## Al2Au [Fm-3m, no. 225], point defect S_i, S takes a site of Au and pushes that atom out, under 1 bar of S2, if no compound forms
RPBE on rescaled r2SCAN geometries results
remark: not checked against measurements; the lowest interstitial has a host atom off its site, which may take a high barrier to reach; in the undisturbed crystal it would dissolve less, bind to vacancies more strongly and perhaps move faster
log₁₀ ceq (dissolved S atoms per host atom, T = 100 °C): -23.2
log₁₀ ceq (dissolved S atoms per host atom, T = 400 °C): -14.7
log₁₀ ceq (dissolved S atoms per host atom, T = 800 °C): -10.7

## TaN [P-6m2], interstitial S, S takes a site of N and pushes that atom out, under 1 bar of S2, if no compound forms
r2SCAN+rVV10 on rescaled r2SCAN geometries results
remark: not checked against measurements; the small cell strains the interstitial, raising its energy
log₁₀ ceq (dissolved S atoms per host atom, T = 100 °C): -87.3
log₁₀ ceq (dissolved S atoms per host atom, T = 400 °C): -50.6
log₁₀ ceq (dissolved S atoms per host atom, T = 800 °C): -33.6

## TiAlN2 [I41/amd], interstitial S, S takes a site of N and pushes that atom out, under 1 bar each of H2S and H2, if no compound forms
r²SCAN results
remark: not checked against measurements; the small cell strains the interstitial, raising its energy
log₁₀ ceq (dissolved S atoms per host atom, T = 100 °C): -89.5
log₁₀ ceq (dissolved S atoms per host atom, T = 400 °C): -50.9
log₁₀ ceq (dissolved S atoms per host atom, T = 800 °C): -32.8

## Al [Fm-3m], interstitial S, under 1 bar each of H2S and H2, if no compound forms
RPBE on rescaled r2SCAN geometries results
remark: not checked against measurements
log₁₀ ceq (dissolved S atoms per host atom, T = 100 °C): -30.9
log₁₀ ceq (dissolved S atoms per host atom, T = 400 °C): -18.2
log₁₀ ceq (dissolved S atoms per host atom, T = 800 °C): -12.2

## RhSi [Pnma, no. 62], point defect S_i, under 1 bar each of H2S and H2, if no compound forms
r2SCAN+rVV10 on rescaled r2SCAN geometries results
remark: not checked against measurements
log₁₀ ceq (dissolved S atoms per host atom, T = 100 °C): -53.7
log₁₀ ceq (dissolved S atoms per host atom, T = 400 °C): -31.3
log₁₀ ceq (dissolved S atoms per host atom, T = 800 °C): -20.7